DFT results

Compound, System, Method, Remark, Result
SiHCl3 adsorbed on the (0001) face of β-Si3N4 carrying 6.0 × 10¹⁴ cm⁻² NH2 and 6.0 × 10¹⁴ cm⁻² NH, "non-dissociative adsorption, θ = 0.67 nm⁻²", ωB97M-V//r²SCAN+rVV10, not checked against measurements, adsorption energy (negative if bound) -0.72 eV
"SiH2(NMe2)2 adsorbed on bare Si(100), with buckled dimers (p(2×2))", "non-dissociative adsorption, θ = 0.85 nm⁻²", HSE06-D3//r²SCAN+rVV10, "the same calculation in r2SCAN+rVV10 missed its lab check; partly dissociated, with a bond stretched by over 18%", adsorption energy (negative if bound) -2.82 eV
"H2O on Ge(100)-(2×1) where every dimer carries one OH on one atom and one H on the other, the OH always on the same side of the row", "non-dissociative adsorption, θ = 0.78 nm⁻²", r²SCAN+rVV10, not checked against measurements, adsorption energy (negative if bound) -0.71 eV
MoF6 on Si-terminated tetragonal MoSi2(112) at an initial Si adatom coverage of 16.9 × 10¹⁴ cm⁻², lateral cell area: 1.24 nm², rev-vdW-DF2, this method missed its lab check on clean surfaces; the layer rearranges into a lower form than its reference; the layer has a lower arrangement that the search missed, adsorption energy (negative if bound) -2.27 eV
Hacac adsorbed on Rh(211), Hacac: acetylacetone (enol), r²SCAN+rVV10//rev-vdW-DF2, the same calculation in rev-vdW-DF2 missed its lab check; the slab's lower magnetic state isn't used, "adsorption energy (negative if bound) -2.43 eV; formation energy (against CH4(g), H2O(g) and H2(g)) 3.59 eV"
acetone adsorbed on amorphous SiO2 with 4.1 Si-CH3 per nm², "non-dissociative adsorption, θ = 0.69 nm⁻²", ωB97M-V//r²SCAN+rVV10, "not checked against measurements; one small patch, and a learned potential made the glass; at best metastable, as a reacted form is lower in r2SCAN+rVV10", adsorption energy (negative if bound) -0.56 eV
cyclo[C(CHCH2)CHCHCHCHCH]* on Mo(110), -, optB88-vdW//rev-vdW-DF2, the same calculation in rev-vdW-DF2 missed its lab check, adsorption energy (negative if bound) -3.74 eV; formation energy (against CH4(g) and H2(g)) 5.04 eV
"4-methylamino-3-penten-2-one adsorbed on hydroxylated α-Al2O3(0001), with 15.3 bridging OH per nm²", "non-dissociative adsorption, θ = 0.73 nm⁻²", HSE06-D3//r²SCAN+rVV10, not checked against measurements, adsorption energy (negative if bound) -1.06 eV
"H2O/AlN(10-10)-(OH,H) with one OH on every top Al and one H on every top N", "non-dissociative adsorption, θ = 1.08 nm⁻²", RPBE-D3//r²SCAN+rVV10, "not checked against measurements; the surface is metastable, as it has a lower form", adsorption energy (negative if bound) -0.47 eV
CH2 adsorbed on monolayer MoS2 (freestanding), "non-dissociative adsorption, θ = 0.72 nm⁻²", rev-vdW-DF2//r²SCAN+rVV10, not checked against measurements, adsorption energy (negative if bound) -2.06 eV
"atomic O adsorbed on aminated monoclinic HfO2(001), with 3.8 bridging NH2 and 3.8 bridging OH per nm²", coverage 0.95 per nm², ωB97M-V//r²SCAN+rVV10, "not checked against measurements; the surface is metastable, as it has a lower form; at best metastable, as a reacted form is lower in r2SCAN+rVV10; a bond of the surface opens", adsorption energy (negative if bound) -3.01 eV; adsorption energy (against half a free O2 molecule) -0.33 eV
Ti(N(CH3)2)4 adsorbed on Si-terminated TiSi(210) (axes b < c < a), -, RPBE//rev-vdW-DF2, "the same calculation in rev-vdW-DF2 missed its lab check; some starts fell apart, so it may be short-lived", "adsorption energy (negative if bound) 0.63 eV; formation energy (against Ti(s), CH4(g), NH3(g) and H2(g)) 8.36 eV"